We ran RPBE//rev-vdW-DF2 on Ir(CH$_2$CHCH$_2$)(CO)$_3$* → Ir(CH$_2$CCH$_2$)(CO)$_3$* + H* on Ir(211) precovered with 7.7 NH/nm² (supercell area of 1.82 nm²) (remark: an adsorbed state may be short-lived; it may split as it lands; the barrier may be far too high, as the path may not begin at the reactant's lowest pose) and found that its barrier height from the adsorbed reactant to the transition state is 0.42 eV.